| crystal | space group | theory | result |
|---|---|---|---|
| MnIr5 | P2/m | r2SCAN | root-mean-square band velocity at EF 4.69 10⁵ m/s; plasma frequency ωp along a 5.90 eV; ħω_p,b 6.50 eV; ħω_p,c 3.67 eV |
| NiCo3Sn6Te6 | P1 | r2SCAN | rigidity modulus 49 GPa; Young's modulus E 121 GPa |